At the harmonic transition-state theory on optB88-vdW//rev-vdW-DF2 level, the elementary step CF<sub>3</sub>C(O)CC(CF<sub>3</sub>)O* → CF<sub>2</sub>C(O)CC(CF<sub>3</sub>)O* + F* on the Al/Cu-terminated θ-CuAl<sub>2</sub>(101) surface (remark: the same calculation in rev-vdW-DF2 missed its lab check on barriers) shows a log10 k<sub>fwd</sub> (s⁻¹) at 200 °C of 10.7, a log10 k<sub>fwd</sub> (s⁻¹) at 300 °C of 11.1, a log10 k<sub>fwd</sub> (s⁻¹) at 400 °C of 11.3 and a log10 k<sub>b</sub> (s⁻¹ per site, unit coverages) at 300 °C of -2.4.

According to harmonic transition-state theory on r2SCAN+rVV10//rev-vdW-DF2, the reaction CH3CH2I* → CH3CHI* + H* on Mo(110) precovered with 2.3 (EtCp) per nm² (1.75 nm² cell) (remark: the same calculation in rev-vdW-DF2 missed its lab check on clean surfaces' barriers; may be too fast, as any rise to the separated fragments isn't counted; a reactant or product has no intact minimum; further bonds break past the saddle) has a log10 k<sub>fwd</sub> (s⁻¹) at 200 °C of 2.7, a log10 k<sub>fwd</sub> (s⁻¹) at 300 °C of 4.4 and a log10 k<sub>fwd</sub> (s⁻¹) at 400 °C of 5.5.

According to harmonic transition-state theory on rev-vdW-DF2, the loss of one H atom from adsorbed HCOOH to the Ru(10-15) surface, leaving HCOO* and H*, at a C<sub>2</sub>H<sub>5</sub> precoverage of 5.9 per nm² (1.35 nm² surface supercell) (remark: this method missed its lab check on clean surfaces' barriers; the layer rearranges into a higher form than its reference, and a lower one may exist; the layer has a lower arrangement that the search missed; the search may have missed a lower arrangement of the layer) has a log10 k<sub>fwd</sub> (s⁻¹) at 200 °C of 12.2, a log10 k<sub>fwd</sub> (s⁻¹) at 300 °C of 12.3 and a log10 k<sub>fwd</sub> (s⁻¹) at 400 °C of 12.5.

At the harmonic transition-state theory on RPBE//rev-vdW-DF2 level, the reaction CHCCCHO* → CHCCCH* + O* on Ir(100) shows a log10 k<sub>fwd</sub> (s⁻¹) at 200 °C of 2.0, a log10 k<sub>fwd</sub> (s⁻¹) at 300 °C of 3.9, a log10 k<sub>fwd</sub> (s⁻¹) at 400 °C of 5.3 and a log10 k<sub>b</sub> (s⁻¹ per site, unit coverages) at 300 °C of -0.5.

At the harmonic transition-state theory on RPBE//rev-vdW-DF2 level, RhCl3* → RhCl2* + Cl* on Rh(111) precovered with 11.9 H/nm² (simulation cell of 1.01 nm² in the surface plane) (remark: may be too fast, as any rise to the separated fragments isn't counted) shows a log10 k<sub>fwd</sub> (s⁻¹) at 200 °C of 10.0, a log10 k<sub>fwd</sub> (s⁻¹) at 300 °C of 10.5, a log10 k<sub>fwd</sub> (s⁻¹) at 400 °C of 10.8 and a common logarithm of the reaction probability per surface collision from the gas phase at 300 °C, layer blocking not included of 0.0.

According to harmonic transition-state theory on r2SCAN+rVV10//rev-vdW-DF2, dissociative splitting of N<sub>2</sub>(ads) to 2 N(ads) over Al-terminated Ni<sub>2</sub>Al<sub>3</sub> (10-11) (remark: the same calculation in rev-vdW-DF2 missed its lab check on barriers) has a log10 k<sub>fwd</sub> (s⁻¹) at 200 °C of 1.2, a log10 k<sub>fwd</sub> (s⁻¹) at 300 °C of 3.3, a log10 k<sub>fwd</sub> (s⁻¹) at 400 °C of 4.7, a log10 k<sub>b</sub> (s⁻¹ per site, unit coverages) at 300 °C of -27.0 and a reactive sticking coefficient at 300 °C (log10) of -1.9.

According to harmonic transition-state theory on rev-vdW-DF2, the Al(C<sub>2</sub>H<sub>5</sub>)<sub>2</sub>(dmap)* → Al(C<sub>2</sub>H<sub>5</sub>)<sub>2</sub>* + dmap* step on the Al-terminated (100) facet of NiAl (dmap: 1-dimethylamino-2-propoxide) (remark: this method missed its lab check on barriers) has a log10 k<sub>fwd</sub> (s⁻¹) at 200 °C of 9.3, a log10 k<sub>fwd</sub> (s⁻¹) at 300 °C of 10.0, a log10 k<sub>fwd</sub> (s⁻¹) at 400 °C of 10.5, a log10 k<sub>b</sub> (s⁻¹ per site, unit coverages) at 300 °C of 6.4 and a reactive sticking coefficient at 300 °C (log10) of 0.0.

At the harmonic transition-state theory on rev-vdW-DF2 level, C<sub>2</sub>H<sub>5</sub> transfer from adsorbed Al(Me-amd)(C<sub>2</sub>H<sub>5</sub>) to the Al/Ru-terminated RuAl(110) surface to form adsorbed Al(Me-amd) (Me-amd: N,N'-dimethylacetamidinate) (remark: this method missed its lab check on barriers) shows a log10 k<sub>fwd</sub> (s⁻¹) at 200 °C of 11.3, a log10 k<sub>fwd</sub> (s⁻¹) at 300 °C of 11.7, a log10 k<sub>fwd</sub> (s⁻¹) at 400 °C of 11.9 and a log10 k<sub>b</sub> (s⁻¹ per site, unit coverages) at 300 °C of 9.9.

According to harmonic transition-state theory on rev-vdW-DF2, the elementary step PH<sub>3</sub>* → PH<sub>2</sub>* + H* on Si-terminated MoSi<sub>2</sub>(10-11) (hexagonal phase) (remark: this method missed its lab check on barriers) has a log10 k<sub>fwd</sub> (s⁻¹) at 200 °C of 9.0, a log10 k<sub>fwd</sub> (s⁻¹) at 300 °C of 9.7, a log10 k<sub>fwd</sub> (s⁻¹) at 400 °C of 10.2 and a reactive sticking coefficient at 300 °C (log10) of 0.0.

According to harmonic transition-state theory on rev-vdW-DF2, the reaction AlH3(N(CH3)3)* → AlH3* + N(CH3)3* on Al-terminated D023-ZrAl3(110) (remark: this method missed its lab check on barriers) has a log10 k<sub>fwd</sub> (s⁻¹) at 200 °C of 6.0, a log10 k<sub>fwd</sub> (s⁻¹) at 300 °C of 7.2, a log10 k<sub>fwd</sub> (s⁻¹) at 400 °C of 8.1, a log10 k<sub>b</sub> (s⁻¹ per site, unit coverages) at 300 °C of 5.1 and a reactive sticking coefficient at 300 °C (log10) of 0.0.

According to harmonic transition-state theory on RPBE//rev-vdW-DF2, the reaction ZrCpCl3* + SiH3* → ZrCpCl2* + SiH3Cl* on Si-terminated ZrSi2(021) (axes c < a < b) has a base-10 logarithm of the per-site forward rate constant in s⁻¹ at 200 °C and unit coverages of -1.4, a base-10 logarithm of the per-site forward rate constant in s⁻¹ at 300 °C and unit coverages of 1.0, a base-10 logarithm of the per-site forward rate constant in s⁻¹ at 400 °C and unit coverages of 2.7 and a log10 k<sub>b</sub> (s⁻¹ per site, unit coverages) at 300 °C of 4.7.

At the harmonic transition-state theory on RPBE//rev-vdW-DF2 level, SiCl<sub>4</sub>* → SiCl<sub>3</sub>* + Cl* on the Si-terminated TaSi<sub>2</sub>(10-12) surface with 3.9 N(CH<sub>3</sub>)<sub>2</sub>/nm² preadsorbed (1.53 nm² surface supercell) (remark: the barrier may be too low, as DFT didn't follow the whole path; may be too fast, as any rise to the separated fragments isn't counted; the reactant is unbound in this method, so this means little) shows a log10 k<sub>fwd</sub> (s⁻¹) at 200 °C of -6.3, a log10 k<sub>fwd</sub> (s⁻¹) at 300 °C of -2.9 and a log10 k<sub>fwd</sub> (s⁻¹) at 400 °C of -0.5.

According to harmonic transition-state theory on RPBE//rev-vdW-DF2, CH<sub>3</sub>I* → CH<sub>3</sub>* + I* on Pt(111) has a log10 k<sub>fwd</sub> (s⁻¹) at 200 °C of 4.2, a log10 k<sub>fwd</sub> (s⁻¹) at 300 °C of 5.7, a log10 k<sub>fwd</sub> (s⁻¹) at 400 °C of 6.8, a log10 k<sub>b</sub> (s⁻¹ per site, unit coverages) at 300 °C of -3.0 and a reactive sticking coefficient at 300 °C (log10) of -7.8.

At the harmonic transition-state theory on optB88-vdW//rev-vdW-DF2 level, the reaction SiH2I2* → SiHI2* + H* on Si-terminated C54-TiSi2(111) precovered with 15.4 F per nm² (1.36 nm² cell) (remark: the same calculation in rev-vdW-DF2 missed its lab check on clean surfaces' barriers; the surface itself rearranges; the layer rearranges into a lower form than its reference; the layer has a lower arrangement that the search missed; counts from the reactant's rearranged layer; the top may be too high, as its layer is in a higher form than the reactant's; may include a further rebuilding of the surface) shows a log10 k<sub>fwd</sub> (s⁻¹) at 200 °C of -0.3, a log10 k<sub>fwd</sub> (s⁻¹) at 300 °C of 2.0 and a log10 k<sub>fwd</sub> (s⁻¹) at 400 °C of 3.6.

According to harmonic transition-state theory on rev-vdW-DF2, the SiI<sub>3</sub>N(C(CH<sub>3</sub>)(NCH<sub>3</sub>))(CH<sub>3</sub>)* → Me-amd* + SiI<sub>3</sub>* step on NiSi(010) (Ni/Si termination, axes b < a < c) (Me-amd: N,N'-dimethylacetamidinate) (remark: this method missed its lab check on barriers; a lower, chelated state may have been missed; the path may rise further; only an estimate, as no saddle converged; further bonds break past the saddle) has a log10 k<sub>fwd</sub> (s⁻¹) at 200 °C of 8.1, a log10 k<sub>fwd</sub> (s⁻¹) at 300 °C of 8.9 and a log10 k<sub>fwd</sub> (s⁻¹) at 400 °C of 9.5.

According to harmonic transition-state theory on rev-vdW-DF2, the reaction iPr-amd* → CH3CH(CH3)NC(CH2)NCH(CH3)CH3* + H* on Al/Cu-terminated η2-CuAl(001) (axes b < c < a) (iPr-amd: N,N'-diisopropylacetamidinate) (remark: this method missed its lab check on barriers) has a log10 k<sub>fwd</sub> (s⁻¹) at 200 °C of -0.1, a log10 k<sub>fwd</sub> (s⁻¹) at 300 °C of 2.2, a log10 k<sub>fwd</sub> (s⁻¹) at 400 °C of 3.8 and a log10 k<sub>b</sub> (s⁻¹ per site, unit coverages) at 300 °C of 5.1.